Calculated properties

Task: estimate the r²SCAN+rVV10 result for hexagonal LaHICl [P63mc] (at 600 K).
Answer: frequency at which the normalised accumulated lattice thermal conductivity reaches 50% 46 cm⁻¹ and frequency at which the normalised accumulated lattice thermal conductivity reaches 90% 114 cm⁻¹

Task: estimate the DFT (r2SCAN) result for orthorhombic SrAl4S7 [Pmn21] (remark: signs depend on the cell's orientation).
Answer: r33^el 1.09 pm/V, r23^el -0.38 pm/V, r13^el -0.39 pm/V, r51^el -0.39 pm/V and r42^el -0.38 pm/V